Computed values

r2SCAN run on orthorhombic FeMn₄Ge [Cmmm], (131) face finished: surface formation energy = 1.6 J/m2